First-principles data

With PBEsol on r²SCAN geometries, we obtain for Al substituting for Ta in amorphous Ta50C25N25 (mean of the per-site values) (remark: not checked against measurements; a learned potential made the glass; only 2 sites gave a value; sites were chosen for an easy hop of the host's atom) an Eb(solute–V_Ta), neighbouring pair, positive for attraction of 0.28 eV.

With ωB97M-V/SMD//B3LYP-D4, we obtain for acid hydrolysis of the Si–N bond in the silicon nitride cluster model Si(NHSiH3)2(NH2)-NHSiH3 by H3O⁺ in aqueous solution (with 3 extra explicit water molecules and 1 M etchant, via an associative route) (remark: this method missed its lab check) a Gibbs free energy change from the separated reactants to the product complex at 25 °C of -57.5 kJ/mol.

With DLPNO-CCSD(T)/CBS//B3LYP-D4 plus ωB97M-V/SMD solvation, we obtain for the reaction H2O + Si(OH)3(OHf(OH)3) → Si(OH)4 + Hf(OH)4 in aqueous solution (un-ionized molecules at 1 M in pure water, without explicit solvation) (remark: checked against only a few measurements) a Gibbs free energy of reaction at 25 °C of 17.6 kJ/mol.

Calculations on the gas-phase dissociative ionization e⁻ + InMeF(dmp) → InF(dmp)⁺ + CH3 + 2 e⁻ (dmp: 3-dimethylaminopropyl) with r²SCAN-D4//ωB97X-D3(BJ) (remark: not checked against measurements) yield a 0 K thermochemical threshold energy of 8.50 eV.

With scalar-relativistic r²SCAN, we obtain for the Ga + Sn system (two neutral atoms in free space) (lowest state found, V(r)/(Z_1Z_2e²/4πε_0r)) (remark: not checked against measurements) a screening function φ(0.7 Å) of 0.0229, a screening function φ(0.8 Å) of 0.0161, a screening function φ(0.9 Å) of 0.0112, a screening function φ(1 Å) of 0.00770, a screening function φ(1.1 Å) of 0.00525 and a screening function φ(1.2 Å) of 0.00361.

With transition-state theory on rev-vdW-DF2//r²SCAN+rVV10, we obtain for the reaction OH* + BuNH2 → C4H10N* + H2O (BuNH2 = butylamine) on methylated amorphous SiO2 with 2.8 Si-CH3/nm² and 1.4 OH/nm² (model of SiOCH) (1.45 nm² supercell, gas pressure 10 Pa) (remark: this method missed its lab check on sticking probabilities; one patch of a glass that a learned potential made; the slab may have a lower form) an Arrhenius activation energy of the surface reaction starting from the adsorbed state at 250 °C of 1.44 eV, a log10 of the first-order rate constant for reaction of the adsorbed species, in s⁻¹, at 250 °C of -1.4, a log10 of the reverse rate constant in s⁻¹ at 250 °C of 4.7 and a log10 of the probability of reaction per gas-surface collision at 250 °C of -10.4.

With PBE0-D3(BJ)/SMD//B3LYP-D4 with no outer waters, we obtain for the aqueous half-reaction [MoOF2(OH)2]⁻ + H2O + H⁺ + e⁻ ⇌ [MoF2(OH)3(H2O)]⁻ (remark: the same calculation in ωB97M-V/SMD missed its lab check; the method's mean absolute error on like measurements is 0.38 V) a standard electrode potential relative to the standard hydrogen electrode (SHE) of -0.63 V.

With r²SCAN+rVV10, we obtain for the removal of one surface atom as H2O(g) on hydroxylated monoclinic HfO2(001) with 7.6×10¹⁴ bridging OH/cm², after adsorbing 0.9×10¹⁴ HF/cm² (periodic surface cell, 1.05 nm² in area) (remark: not checked against measurements; an upper bound) a ΔE_removal at the most favorable site found, with any ligands drawn from the surface of 1.52 eV.

Calculations on the gas-phase reaction La(SH)3 → La(SH)2 + SH with a collision-limit estimate on ωB97M(2)//PBE0-D3(BJ) (remark: not checked against measurements) yield a log₁₀ of the upper-bound high-pressure-limit rate coefficient in s⁻¹ at 200 °C of -24.9, a log₁₀ of the upper-bound high-pressure-limit rate coefficient in s⁻¹ at 300 °C of -17.4 and a log₁₀ of the upper-bound high-pressure-limit rate coefficient in s⁻¹ at 400 °C of -12.1.

With HSE06 on r²SCAN+rVV10 geometries, we obtain for calcium and hafnium co-doped AlN, rocksalt phase, at 8.33% and 8.33% of the cation sites, respectively (zero stress, one Al40Ca4Hf4N48 special quasirandom structure (SQS)) (remark: the same calculation in r2SCAN+rVV10 missed its lab check) a ΔE vs. wurtzite (B4) of 274.0 meV per formula unit.

With rev-vdW-DF2//r²SCAN+rVV10, we obtain for bis(1,4-di-tert-butyl-1,4-diazabutadiene)cobalt adsorbed on hydroxylated α-Al2O3(0001), with 15.3 bridging OH per nm² (non-dissociative adsorption, θ = 0.73 nm⁻²) (remark: not checked against measurements) an E_ads (negative for stable adsorption) of -0.93 eV.

With HSE06 + Boltzmann transport with a constant relaxation time, we obtain for tetragonal IrYSi3 (No. 107) (cell and coordinates from the r²SCAN meta-GGA) (remark: the same calculation in r2SCAN missed its lab check on Hall coefficients for a constant mean free path) an ordinary Hall coefficient for B ∥ a and ωcτ ≪ 1 at 295 K (RH < 0 for electrons) of 0.399 ×10⁻¹⁰ m³/C, a normal Hall coefficient at 295 K in a weak magnetic field parallel to c (negative for n-type conduction) of 1.66 ×10⁻¹⁰ m³/C and an ordinary Hall coefficient R0 in the weak-field limit at 295 K, averaged over directions (negative for electron-like carriers) of 0.818 ×10⁻¹⁰ m³/C.

Calculations on an O atom (bonded to 2 Ga and 1 Zn; 3.22 Å from the defect) at an O vacancy (charge 0; the missing O was bonded to 3 Ga; nearest metals Ga at 1.5 Å, Ga at 1.9 Å, Ga at 2.5 Å, Ga at 3.1 Å and Ga at 3.5 Å) in a-GaZnO (Ga:Zn = 5:1) with r²SCAN (remark: not checked against measurements; a learned potential made the glass; with the core hole its sign may differ) yield an initial-state O 1s core-level shift (CLS) from the mean O binding energy in the defect-free film of -0.51 eV and an initial-state contribution to the O 1s binding energy shift, referenced to the same atom with no defect present of -0.30 eV.

With LC-ωPBE-D3(BJ)/SMD//B3LYP-D4, we obtain for the aqueous cleavage of the Ti-N bond of Ti(OOH)(OH)2-NHTi(OH)3 (a cluster model of titanium nitride in peroxide) by H3PO4 (plus 3 explicit H2O, etchant conc. 1 M, route beginning with attachment of the incoming group to the metal) (remark: this method missed its lab check; in ωB97M-V/SMD it lies below a neighboring minimum, so is no barrier from that side; includes the metal's uptake of water; the metal may hold too few waters; forms with a further bridge, which can be much lower, were left out) a ΔG of TS2 vs. separated reactants (H transfer, 25 °C) of 8.1 kJ/mol.

With HSE06 on r²SCAN geometries, we obtain for an O atom (neighbours In at 2.07 Å (which has 3 O), In at 2.08 Å (6 O), In at 2.13 Å (6 O); 3.4 Å from the defect) at an O vacancy holding one H (charge 0; as H on metal; the missing O was bonded to 3 In and 1 Zn; nearest metals Zn at 1.9 Å, In at 2.2 Å, In at 2.8 Å, In at 3.4 Å and Zn at 3.8 Å) in amorphous indium gallium zinc oxide with an atomic ratio of In:Ga:Zn = 1:1:2 (remark: not checked against measurements; a learned potential made the glass; this form is never the stable one in HSE06) a Fermi contact coupling A_iso of ¹⁷O of -61.4 MHz, an oxygen-17 principal hyperfine parameter A of smallest magnitude of -43.5 MHz, an intermediate-magnitude principal value of the ¹⁷O hyperfine tensor of -44.3 MHz and a ¹⁷O HFC tensor principal value of greatest magnitude of -96.5 MHz.

Calculations on an O atom (bonded to 1 In and 3 Zn; 3.56 Å from the defect) at interstitial H (charge -1; as a hydroxyl; nearest metals Ga at 2.7 Å, In at 2.8 Å, In at 2.8 Å, Zn at 2.9 Å and In at 2.9 Å) in InGaZnO4 (amorphous) with HSE06 on r²SCAN geometries (remark: such values missed their lab check; a learned potential made the glass; it may ionize in a larger cell; metals trap two of the electrons, and in HSE06 such forms are almost never as stable as charge +1) yield a nuclear quadrupole coupling constant C_Q of ¹⁷O of -1.17 MHz.

With ωB97M-V//ωB97X-D3(BJ), we obtain for gaseous IrF2Cl2 (name: dichlorodifluoroiridium) an energy of the relaxed anion relative to the anion at the neutral geometry of -0.20 eV.

Calculations on cubic osmium monosilicide (OsSi) (No. 221) with RPBE yield an a of 2.970 angstrom. Experiment gives OsSi (Pm-3m) a = 2.963 Å (CsCl type).

With ωB97M-V with measured sublimation enthalpies and rev-vdW-DF2's formation energy of the solid, we obtain for the reaction 3 Mo(CO)6(g) + SiH4(g) → Mo3Si(s) + 18 CO(g) + 2 H2(g) (remark: this method missed its lab check) a change in enthalpy on reaction, ΔH, at 298 K of 5.07 eV.

Calculations on B at the Σ7 [0001] symmetric tilt grain boundary with (21-30) boundary plane in hcp Ru (interstitial solute, 1.64×10¹⁴ atoms/cm²) with r²SCAN + Landauer transport (remark: this method missed its lab check on pure metals' clean boundaries; may not be converged) yield a RA_doped − RA_clean of 0.044 fΩ m², an area-normalized resistance of 0.620 fΩ m², a mean electron reflectivity of 47.6 % and an area-normalised Landauer conductance, G/A of 0.7683 ×10¹⁵ S/m².

With r²SCAN, we obtain for Cl substituting for Ti at the coincidence interface of C54 TiSi2(001) with Si-terminated 3C-SiC(111) (substituting for Ti 1.3 Å from the interface plane, one solute atom per 0.59 nm², matched at 3:7 surface cells, rotated by 10.7°, SiC strained by 1.6% and 1%, with a the shortest axis and c the longest) (remark: not checked against measurements; an idealized interface, with no sites tried inside the SiC; the two sides sheared, so it depends on the coverage; the solute relaxes over 1 Å off that site) a solute binding energy relative to a substitutional site in bulk TiSi2, negative if bound of -2.55 eV.

Calculations on Al substituting for Sn complexed with an O vacancy (Al_Sn–V_O) in tetragonal rutile tin dioxide (charge +2, spin 1/2, about Cs symmetry, nucleus: Al with 5 O at 1.79 to 2.03 Å, part of the defect, 2.03 Å from the atom with the most spin) with DD-PBE0 on HSE06 geometries yield a ²⁷Al quadrupolar coupling constant of 9.65 MHz and an atomic spin population (Voronoi partitioning) of -0.010 electrons.

Calculations on one impact of a neutral 15 eV Ar atom on bare Mo(110) (incident along the normal, aimed at a point 0.1 Å from the highest Mo atom, on a line that passes 0.10 Å from Mo at the top and 1.47 Å from Mo 2.1 Å below the top, slab at 0 K, depths below the host's highest atom, negative above it) with r²SCAN molecular dynamics (remark: one trajectory, not a mean) yield a depth of the impinging particle after 1.3 fs of simulation time of -4.19 angstrom, a depth of the impinging particle after 8.9 fs of simulation time of -3.54 angstrom, a depth of the impinging particle after 16.6 fs of simulation time of -2.89 angstrom, a depth of the impinging particle after 24.3 fs of simulation time of -2.24 angstrom, a depth of the impinging particle after 35 fs of simulation time of -1.57 angstrom and a depth of the impinging particle after 55.1 fs of simulation time of -2.13 angstrom.

Calculations on one Ar atom in phosphosilicate glass (P/Si molar ratio 0.125, simulated as Si32P4O74) (one amorphous cell, at its Si7P2O9 ring bottleneck, nearest atom 1.83 Å from the center in the gas-free matrix, minimum penetrant–matrix distance Ar–O 2.58 Å) with transition-state theory on r²SCAN+rVV10 (remark: not checked against measurements; the glass is a bond-switching model; uncertain by an order of magnitude or more; a real film may be far more permeable) yield a log₁₀[P/(mol m⁻¹ s⁻¹ Pa⁻¹)] (that cell, dilute gas, 25 °C) of -36.8, a log₁₀[P/(mol m⁻¹ s⁻¹ Pa⁻¹)] (that cell, dilute gas, 200 °C) of -28.5, a log₁₀[P/(mol m⁻¹ s⁻¹ Pa⁻¹)] (that cell, dilute gas, 400 °C) of -24.2 and a log₁₀[P/(mol m⁻¹ s⁻¹ Pa⁻¹)] (that cell, dilute gas, 900 °C) of -19.8.

Calculations on an unsupported (100) thin film of brookite-phase TiO2 with 6 cation layers (3 adsorbed HF per face per 28 Å² surface unit cell, indices based on a 9.2 × 5.4 × 5.1 Å unit cell) with one-shot HSE06 on r²SCAN+rVV10 orbitals and geometries (remark: not checked against measurements; some molecules are loosely bound and turn easily; sensitive to the arrangement of H) yield an ionisation energy minus that of the adsorbate-free film (taken from the bulk valence band edge, mean of both sides) of -0.04 eV.

With scalar-relativistic LDA, we obtain for the He + Cs system (two neutral atoms in free space) (lowest state identified, atoms colliding head-on, vs. initial relative kinetic energy) (remark: not checked against measurements) a distance of closest approach r0 at E = 1 eV of 2.041 angstrom, a distance of closest approach r0 at E = 3 eV of 1.728 angstrom, a distance of closest approach r0 at E = 10 eV of 1.362 angstrom, a distance of closest approach r0 at E = 30 eV of 1.022 angstrom, a distance of closest approach r0 at E = 100 eV of 0.717 angstrom and a distance of closest approach r0 at E = 300 eV of 0.4863 angstrom.

With LC-ωPBE-D3(BJ)/SMD//B3LYP-D4, we obtain for the aqueous cleavage of the W-O bond of WO2(OH)-OWO2OH (a cluster model of WO3) by OH⁻ (2 further explicit waters, etchant at 1 mol/L, hydrolysis) (remark: this method missed its lab check; the change with temperature is unreliable; the metal has fewer neighbors than in many solids, so may react far more easily than its film; the metal may hold too few waters; ωB97M-V's barriers on metals are below measured ones; forms with a further bridge, which can be much lower, were left out) a lg(k/s⁻¹) per bond from Eyring theory at 80 °C and c(etchant) = 1 mol/L of 10.6.

With ωB97X-D3(BJ), we obtain for gaseous Zn(NHtBu)2⁻ (doublet, anion of: bis(tert-butylamido)zinc) (remark: the ion is at best metastable) a shortest center-to-ligand Zn-N distance of 1.940 angstrom, a maximum Zn–N distance (central atom to ligand) of 1.947 angstrom and a N–Zn–N valence angle of 122 degrees.

With r²SCAN, we obtain for Re on Zr's site in monoclinic ZrO2 (P21/c) (in its lowest form at each charge) (remark: not checked against measurements) an Ω_rel for q = +1 with EF at the valence-band maximum of -6.5 Å³ and a trace of the relaxation volume tensor for q = +1, EF at the CBM of -6.4 Å³.

With GGA-PBEsol, we obtain for the jump of one host Pt atom into a neighboring Pt vacancy in orthorhombic platinum silicide (PtSi) (No. 62) (hop length 2.9 Å, hop vector (0.01, -0.5, -0.38) in units of the lattice vectors a, b, c) (remark: not checked against measurements; the crystal distorts easily, so it may depend on the cell) a forward hop barrier of 1.66 eV.

Calculations on Ge substituting for Si complexed with a Si vacancy (Ge_Si–V_Si) in β-silicon nitride (charge -1, spin 1/2, about C1 symmetry, nucleus: N with 1 N at 1.48 Å, 1 Si at 1.76 Å and 1 Ge at 1.80 Å, part of the defect, 4.04 Å from the atom with the most spin) with HSE yield an isotropic part of the nitrogen-14 hyperfine tensor of -0.22 MHz, a nitrogen-14 anisotropic hyperfine parameter (A∥ − a)/2 of 0.09 MHz and an atomic spin population (Voronoi partitioning) of 0.000 electrons.

With r²SCAN+rVV10//rev-vdW-DF2, we obtain for CHCHCHC adsorbed on Cu(111) (remark: the same calculation in rev-vdW-DF2 missed its lab check) an energy of formation from CH4(g) and H2(g) of 6.72 eV.